First-principles data

## diamond cubic Si (space group Fd-3m), C on Si's site next to interstitial C, charge 0, spin 1, about D2d symmetry, nucleus: Si with 4 Si at 2.34 to 2.36 Å, 3.95 Å from the atom with the most spin, mean of 4 alike
DD-PBE0 on HSE06 geometries results
remark: the isotropic part lacks core polarization
isotropic part of the ²⁹Si hyperfine tensor: 0.91 MHz
anisotropic HF interaction constant b for ²⁹Si (defined by A∥ = a + 2b): -0.15 MHz

## 3C-SiC, pair made of a Si vacancy and a C vacancy, 3C polytype, charge -1, spin 1/2, about Cs symmetry, nucleus: Si with 4 C at 1.88 to 1.89 Å, 4.62 Å from the atom with the most spin
PBEsol on HSE06 geometries results
remark: the isotropic part lacks core polarization
isotropic part of the ²⁹Si hyperfine tensor: -4.75 MHz
anisotropic HF interaction constant b for ²⁹Si (defined by A∥ = a + 2b): -0.86 MHz

## β-Si3N4, P dopant on a Si site, charge 0, spin 1/2, about C1 symmetry, nucleus: Si with 4 N at 1.72 to 1.74 Å, 3.15 Å from the atom with the most spin
r2SCAN on HSE06 geometries results
remark: this charge is never the stable one; the isotropic part lacks core polarization
isotropic part of the ²⁹Si hyperfine tensor: -138 MHz
anisotropic HF interaction constant b for ²⁹Si (defined by A∥ = a + 2b): -8.25 MHz

## α-quartz SiO2 (space group P3221), pair made of an As dopant on a Si site and an Al dopant on a Si site, charge -1, spin 1/2, about C1 symmetry, nucleus: Si with 4 O at 1.61 to 1.62 Å, 3.12 Å from the atom with the most spin
DD-PBE0 on HSE06 geometries results
remark: this charge is never the stable one; the isotropic part lacks core polarization
isotropic part of the ²⁹Si hyperfine tensor: 5.09 MHz
anisotropic HF interaction constant b for ²⁹Si (defined by A∥ = a + 2b): -1.60 MHz

## zinc-blende Si0.5Ge0.5, pair made of a Si vacancy and a B dopant on a Ge site, an ordered alloy, charge -1, spin 1, about C3v symmetry, nucleus: Si with 4 Ge at 2.40 to 2.41 Å, 6.2 Å from the atom with the most spin, mean of 6 alike
hybrid DFT (HSE06) results
remark: the ground state is unsure; the isotropic part lacks core polarization
isotropic part of the ²⁹Si hyperfine tensor: -5.22 MHz
anisotropic HF interaction constant b for ²⁹Si (defined by A∥ = a + 2b): -1.14 MHz

## Si2N2O (space group Cmc21), B on Si's site next to a vacancy of N, charge -1, spin 1/2, about C1 symmetry, nucleus: Si with 1 O at 1.65 Å, 2 N at 1.74 to 1.77 Å and 1 Si at 2.48 Å, 3.43 Å from the atom with the most spin
PBEsol on HSE06 geometries results
remark: this charge is never the stable one; the isotropic part lacks core polarization
isotropic part of the ²⁹Si hyperfine tensor: -454 MHz
anisotropic HF interaction constant b for ²⁹Si (defined by A∥ = a + 2b): -17.7 MHz